| formula | space group | case | method | result |
|---|---|---|---|---|
| FePbIn2Cl6 | R-3 | -2.4% uniaxial strain along [11-20] | MACE-MPA-0 (machine-learned potential) | strain energy 0.853 meV atom⁻¹; longitudinal stress in uniaxial tension (+) or compression (−) -0.363 GPa |
| CuFeNiCo | Pmm2 | -1.5% biaxial strain in the (001) plane | CHGNet 0.3.0 (machine-learned potential) | strain energy 3.041 meV atom⁻¹; mean in-plane stress (negative in compression) -3.031 GPa |